Formula, Symmetry, Method, Remark, Result
monoclinic RbErBeF6, "P2_1/m, no. 11", r²SCAN shifted to the HSE06 gap, -, refractive index at long wavelengths 1.46; electronic permittivity 2.13; refractive index at 589 nm 1.46; birefringence at long wavelengths 0.012; birefringence at 589 nm 0.013; Abbe number 120
ZnGa3ON3, P1, r²SCAN, -, bulk modulus 169 GPa
rhombohedral Nb4MoSe10, "R3m, no. 160", HSE, -, calculated band gap 0.00 eV
cubic KYRuH6, "F-43m, no. 216", r²SCAN, -, mean Bader basin volume (K) 15.7 Å³; mean Bader basin volume (Y) 15.8 Å³; mean Bader basin volume (Ru) 16.6 Å³; mean Bader basin volume (H) 8.1 Å³
cubic BiMn3O8, "P4_332, no. 212", r²SCAN+U, -, "electrons per atom (filled shells, Bi 6s) 1.6; band centre from the valence band top (filled shells, Bi 6s) -8.41 eV; electrons per atom (filled shells, Bi 6p) 1.1; band centre from the valence band top (filled shells, Bi 6p) -3.93 eV; electrons per atom (filled shells, Mn 3d) 4.8; band centre from the valence band top (filled shells, Mn 3d) -3.83 eV"
tetragonal BaLaCuCoO5, "P4mm, no. 99", r²SCAN+U, -, field gradient Vzz (Co) 17.7 ×10²¹ V/m²; field gradient's asymmetry (Co) 0.00; quadrupole coupling size (Co) 179 MHz; highest NQR line (Co) 38.5 MHz
trigonal KBaCrCl6, "P-31c, no. 163", r²SCAN+U+rVV10, -, net moment 0.33 μB/atom
cubic Ag4InBi, "F-43m, no. 216", r²SCAN, -, reflectance (450 nm) 68 %; reflectance (550 nm) 63 %; reflectance (633 nm) 61 %; reflectance (650 nm) 61 %
tetragonal Sr2Rh4PdSb3, "P-4m2, no. 115", r²SCAN, -, resistivity times mean free path along worst axis 27.4 ×10⁻¹⁶ Ω m²
ScPd3Zn2, Cmmm, r²SCAN, "metallic, and in good metals electrons carry most of the heat", bulk over shear modulus 2.91; longitudinal sound speed 4.80 km/s; transverse sound speed 2.33 km/s; mean sound speed 2.62 km/s; Debye temperature 316 K; minimum lattice thermal conductivity 0.86 W/(m K)
tetragonal Fe3NiAl4, "P4/mmm, no. 123", r²SCAN, -, log moment slope with log volume 0.96; hydrostatic bulk modulus 142 GPa
Ag2FeSnSe4, Pmn21, r²SCAN+rVV10, -, gap slope with pressure 32.1 meV/GPa; calculated gap slope with log volume -1.71 eV; calculated least direct gap slope with log volume -1.97 eV; log moment slope with log volume 0.14; hydrostatic bulk modulus 53.2 GPa